Calculated properties

| Formula | Symmetry | Theory | Remark | Result |
|---|---|---|---|---|
| K4PbO4 | P-1 | HSE06 hybrid DFT | - | theoretical E_g^dir 3.23 eV; theoretical energy gap including spin-orbit interaction 3.24 eV; theoretical smallest same-k valence-to-conduction gap with SOC 3.24 eV |
| LiAg2AsBr6 | R3 | HSE06 hybrid DFT | - | theoretical E_g^dir 3.19 eV; theoretical energy gap including spin-orbit interaction 2.97 eV |
| Sr3PtP2 | Pnma | HSE06 hybrid DFT | - | theoretical E_g^dir 0.60 eV; theoretical energy gap including spin-orbit interaction 0.60 eV; theoretical smallest same-k valence-to-conduction gap with SOC 0.63 eV |
| Ba2BeH6 | P-3m1 | r2SCAN meta-GGA | - | theoretical E_g^dir 3.09 eV |
| Na2PrHoSe4 | P2/m | HSE06 hybrid DFT | 4f levels left out | theoretical E_g^dir 2.52 eV |
| KPb2NpBr8 | P2/m | HSE06 hybrid DFT | - | theoretical E_g^dir 3.14 eV |
| Au2F5 | P-1 | HSE06 hybrid DFT | - | theoretical E_g^dir 1.77 eV; theoretical energy gap including spin-orbit interaction 1.58 eV |
| BiInSn2Se5 | Cmc21 | HSE06 hybrid DFT | - | theoretical E_g^dir 1.52 eV; theoretical energy gap including spin-orbit interaction 1.05 eV; theoretical smallest same-k valence-to-conduction gap with SOC 1.15 eV |
| Sr2TcO4 | I4/mmm | GW (G0W0 from r2SCAN) | - | theoretical E_g^dir 2.55 eV; theoretical energy gap including spin-orbit interaction 2.12 eV; quasiparticle residue at the top of the valence band 0.73; quasi-particle pole strength at the conduction band bottom 0.72 |
| CsKHfSe3 | C2/c | HSE06 hybrid DFT | - | theoretical E_g^dir 2.80 eV; theoretical energy gap including spin-orbit interaction 2.60 eV; theoretical smallest same-k valence-to-conduction gap with SOC 2.79 eV |
| DyPN2 | Pmmn | HSE06 hybrid DFT | 4f levels left out | theoretical E_g^dir 2.93 eV |
| TlNp(SO4)2 | C2/m | HSE06 hybrid DFT | - | theoretical E_g^dir 3.88 eV |
| Zr4O5N2 | I4cm | HSE06 hybrid DFT | - | theoretical E_g^dir 3.75 eV; theoretical energy gap including spin-orbit interaction 3.59 eV |
| La3Zn2Sb3O14 | R-3m | HSE06 hybrid DFT | - | theoretical E_g^dir 4.00 eV; theoretical energy gap including spin-orbit interaction 3.99 eV; theoretical smallest same-k valence-to-conduction gap with SOC 3.99 eV |
| C2I2F4 | P21/c | HSE06 hybrid DFT | - | theoretical E_g^dir 4.08 eV; theoretical energy gap including spin-orbit interaction 3.85 eV; theoretical smallest same-k valence-to-conduction gap with SOC 3.90 eV |
| LiNiGeO4 | Imma | r2SCAN+U | - | theoretical E_g^dir 0.86 eV |